Simulation summary

Task: estimate the r²SCAN result for Hf₃N₂ (space group Immm).
Answer: density 13.43 g/cm³, energy above competing phases 73 meV/atom, cohesive energy 7.27 eV/atom and states at Fermi level 0.42 per eV per atom

Q: What does HSEsol give for Cs16NaAg7Nd8Br48 (space group Fm-3m)?
A: The density is 4.52 g/cm³ and the energy above competing phases is 18 meV/atom.

Task: estimate the r²SCAN result for CoZrSi (space group Imm2).
Answer: density 6.58 g/cm³, energy above competing phases 124 meV/atom, cohesive energy 5.72 eV/atom and states at Fermi level 0.70 per eV per atom

Q: What does r²SCAN+rVV10 give for zinc-blende InAs (space group F-43m)?
A: The density is 5.60 g/cm³ and the cohesive energy is 3.21 eV/atom.
In the lab, it shows a density of 5.667 g/cm³ (zincblende) and a cohesive energy of 549 kJ/mol, or 2.85 eV per atom (zinc blende).

Task: estimate the r²SCAN+rVV10 result for ZrSrSiO₅ (space group C2/c).
Answer: density 4.46 g/cm³, energy above competing phases 19 meV/atom and cohesive energy 6.85 eV/atom

Q: What does r²SCAN+rVV10 give for BiGe₄Te₅ (space group Immm)?
A: The density is 6.86 g/cm³, the energy above competing phases is 121 meV/atom, the cohesive energy is 3.13 eV/atom and the states at Fermi level is 0.37 per eV per atom.

Task: estimate the r²SCAN result for Zn₂AgBO₄ (space group I-42m).
Answer: density 6.27 g/cm³, energy above competing phases 45 meV/atom and cohesive energy 4.56 eV/atom

Q: What does r²SCAN+rVV10 give for ordered Hg₀.₂₅Zn₀.₇₅Te (space group P-43m)?
A: The density is 6.35 g/cm³, the energy above competing phases is 10 meV/atom and the cohesive energy is 2.41 eV/atom.